DFT results

- monoclinic Cr2NaS4 (space group No. 12): PBE crystal density 3.13 g/cm^3, E_hull (compound itself excluded from the hull) 23 meV/atom, atomisation energy per atom 3.90 eV per atom, D(E_F) 0.59 per eV per atom
- KCu3Se2 (space group P-3m1): DD-r2SCANH with spin-orbit coupling theoretical band gap 2.4 eV
- triclinic Ni3Li2O6 (space group No. 2): r2SCAN+U ΔE_f -1.3 eV per atom
- monoclinic Ti9N (space group No. 12): PBE mean atomic volume 16 A^3/atom